First-principles data

Ni2VTe2Se (P21/m, #11) was studied in r2SCAN+rVV10, where its monolayer thickness t (top to bottom atomic plane) equals 3.88 Å, its layer-to-layer distance in the crystal equals 6.78 Å and its closest atomic contact between neighboring layers equals 3.70 Å.
Antisite Hf on the Cu sublattice (Hf_Cu) in Cu2HfTe2Se (C2/m, #12) (Wyckoff position 4i (0.05, 0, 0.16)) was studied in r2SCAN with HSE06 band edges, where its unpaired electron count at charge +2 equals 1 and its unpaired electron count at charge 0 equals 1.
A (100)-oriented surface of Ba2HgS3 (Pnma, #62) (Ba-terminated, with S beneath) was studied in r2SCAN+rVV10, where its surface formation energy equals 0.76 J/m².
Within HSE06, a Cl atom occupying an O lattice site (Cl_O) in thortveitite-type indium disilicate (Wyckoff position 2c at (0, 0, 0.5)) (remark: further charges may be stable) is found to have a charge-state transition level (+/0) referenced to the VBM of 4.64 eV and a charge-state transition level (+/0) under the CBM of 0.07 eV.